When a cubic Al1 Ir1 Rh1 Zn1(110) slab (space group F-43m, #216) (d_slab = 6.3 Å) is calculated with DFT-HSE06 (remark: doubtful), the WF is 4.8 eV. We ran DFT-r2SCAN on a trigonal In2 Sn7(10-11) slab (space group P-31m, #162) (d_slab = 8.5 Å) and found that its WF is 4.0 eV. When a (11-20) slab of Bi1 Hf1 Sb1 Zr1 (around 10 angstroms thick, outermost bismuth swapped out for lead) is calculated with DFT-r2SCAN, the WF is 4.0 eV. When an orthorhombic Ge1 Mo1 Zr1(001) slab (space group Pnma, #62) (d_slab = 4.1 Å) is calculated with DFT-HSE06, the WF is 4.3 eV.